Computed values

r2SCAN+rVV10 with HSE06 band edges gives P63mc BeO(0001)B on R-3c Al2O3(01-12), fit 2 a valence band offset ΔEv (positive if lower in Al2O3) of -0.248 eV and a conduction band offset ΔEc (positive if lower in Al2O3) of 1.15 eV.
r2SCAN+rVV10 with HSE06 band edges gives F-43m GaP(110) on P63/mmc MoS2(0001) a valence band offset ΔEv (positive if lower in MoS2) of -0.144 eV and a conduction band offset ΔEc (positive if lower in MoS2) of 0.622 eV.
r2SCAN+rVV10 with HSE06 band edges predicts that F-43m InP(110) on Pca21 HfO2(110) has a valence band offset ΔEv (positive if lower in HfO2) of 2.63 eV and a conduction band offset ΔEc (positive if lower in HfO2) of -2.03 eV.
r2SCAN+rVV10 with HSE06 band edges gives I-43m Ca4Al6O13 (100) with a Fm-3m BaO (100) overlayer a valence band offset ΔEv (positive if lower in Ca4Al6O13) of 1.69 eV and a conduction band offset ΔEc (positive if lower in Ca4Al6O13) of -0.684 eV.
r2SCAN+rVV10 with HSE06 band edges predicts that I4/mmm SnF4 (001) with a R-3 CaPdF6 (11-20) overlayer has a valence band offset ΔEv (positive if lower in SnF4) of 0.805 eV and a conduction band offset ΔEc (positive if lower in SnF4) of -0.303 eV.
r2SCAN+rVV10 with HSE06 band edges predicts that Pna21 MgSiN2 (100) with a Fm-3m KF (100) overlayer has a valence band offset ΔEv (positive if lower in MgSiN2) of -3.25 eV and a conduction band offset ΔEc (positive if lower in MgSiN2) of -0.442 eV.
r2SCAN+rVV10 with HSE06 band edges predicts that Fd-3m ZnGa2O4(110) on F-43m ZnTe(110) has a valence band offset ΔEv (positive if lower in ZnTe) of -3.15 eV and a conduction band offset ΔEc (positive if lower in ZnTe) of -0.764 eV.
r2SCAN+rVV10 with HSE06 band edges gives I-4 Cu2ZnSnS4 (100) with a P2/c GdTaO4 (001) overlayer (remark: 4f levels left out) a valence band offset ΔEv (positive if lower in Cu2ZnSnS4) of -2.44 eV and a conduction band offset ΔEc (positive if lower in Cu2ZnSnS4) of 1.83 eV.
r2SCAN+rVV10 with HSE06 band edges predicts that P63mc CdS (10-10) with a Fm-3m BaSe (100) overlayer has a valence band offset ΔEv (positive if lower in CdS) of 0.384 eV and a conduction band offset ΔEc (positive if lower in CdS) of 0.860 eV.
r2SCAN+rVV10 with HSE06 band edges gives P21/c LaTaO4(100) on F-43m CdTe(110) a valence band offset ΔEv (positive if lower in CdTe) of -2.57 eV and a conduction band offset ΔEc (positive if lower in CdTe) of 1.14 eV.
r2SCAN+rVV10 with HSE06 band edges predicts that R-3 CaSnO3 (0001) with a P3221 SiO2 (10-10) overlayer has a valence band offset ΔEv (positive if lower in CaSnO3) of -0.702 eV and a conduction band offset ΔEc (positive if lower in CaSnO3) of 2.36 eV.
r2SCAN+rVV10 with HSE06 band edges gives Pnma SrGd2O4(001) on F-43m CdS(110) (remark: 4f levels left out) a valence band offset ΔEv (positive if lower in CdS) of -0.230 eV and a conduction band offset ΔEc (positive if lower in CdS) of 2.75 eV.